Simulation summary

At the PBEsol level, Au2In (space group P63/mmc) shows an energy of formation of -0.13 eV per atom.
At the PBEsol level, V4ZnC3 (space group P63/mmc) shows an energy of formation of -0.51 eV per atom.
At the PBE level, HfZr4N5 (space group I4/m) shows an energy of formation of -1.76 eV per atom.
According to r2SCAN, Pt2CdSe3 (space group P-3m1) (remark: doubtful: it includes the strain energy of another functional's geometry) has an energy of formation of -0.49 eV per atom.
At the SevenNet-l3i5 (machine-learned potential) level, antiperovskite Fe3ZnC shows an energy of formation of -0.07 eV per atom.
At the PBEsol level, GaIn5P3As3 (space group P3m1) shows an energy of formation of -0.20 eV per atom.
At the SevenNet-0 (machine-learned potential) level, BaSrTi2O6 (space group Fm-3m) shows an energy of formation of -3.15 eV per atom.
At the PBE level, InAlPSb (space group Pmm2) shows an energy of formation of -0.21 eV per atom.
According to PBE, RhCu3 (space group Cmmm) (remark: doubtful: it includes the strain energy of another functional's geometry) has an energy of formation of 0.05 eV per atom.
At the PBEsol level, cubic potassium hexabromostannate (space group Fm-3m) shows an energy of formation of -1.34 eV per atom. Measurements on K2SnBr6 (phase not stated) find a formation enthalpy of -1218 kJ/mol (298 K).
At the MACE-MPA-0+D3(BJ) (machine-learned potential) level, TiSiN2O (space group Cc) (remark: doubtful: it relaxed to a cell whose proportions differ from the given one's by over 8%) shows an energy of formation of -1.77 eV per atom.
At the PBEsol level, NaLiS (space group P63/mmc) shows an energy of formation of -1.17 eV per atom.
According to rSCAN, ScAlSb2 (space group R3m) (remark: doubtful: it includes the strain energy of another functional's geometry) has an energy of formation of -0.40 eV per atom.
At the optB88-vdW level, Li4TiS4 (space group I-42m) (remark: doubtful: it includes the strain energy of another functional's geometry) shows an energy of formation of -1.52 eV per atom.
At the LDA level, YAlO3 (space group R32) shows an energy of formation of -3.66 eV per atom. When YAlO3 (perovskite, Pnma) is measured, the formation enthalpy is -1813.4 kJ/mol, or -3.7589 eV/atom (298 K).
At the PBEsol level, calcium ruthenium trioxide (space group I4/mcm) shows an energy of formation of -1.87 eV per atom.